Calculated properties

## a Ga dangling bond (backed by three N) near the interface of SiO2 on the polar faces of GaN, 0.7 Å into the GaN from interface 1, the Ga face, (0001), of GaN against SiO2, total charge 0, reaction: among the atoms of Ga-F + H2O, a step that breaks Ga-F, Ga-O and Ga-O and forms Ga-O, Ga-O and Ga-F
r²SCAN results
remark: one path at one site in one model; not checked against measurements
energy difference between final and initial states, E_f − Ei: -1.46 eV

## O vacancy near the interface of SiO2 on Si0.75Ge0.25(001) at the in-plane lattice constant of Si, 5.7 Å into the amorphous SiO2 from interface 1, total charge 0, reaction: Si-Si + HCl → Si-Cl + H-Si
RPBE results
remark: one path at one site in one model; an end point may not be fully relaxed; may include a change elsewhere in the stack; the reactants have a lower arrangement; not checked against measurements
energy difference between final and initial states, E_f − Ei: -0.85 eV

## near-interface C dangling bond with three Si back-bonds at SiO2 on both polar faces of 4H-SiC, in model 2, 0.8 Å into the 4H-SiC from interface 2, the C face, (000-1), of 4H-SiC against SiO2, total charge 0, reaction: C• + H2 → C-H + H
RPBE results
remark: one path at one site in one model; the same calculation in HSE06 missed its lab check
energy difference between final and initial states, E_f − Ei: -0.16 eV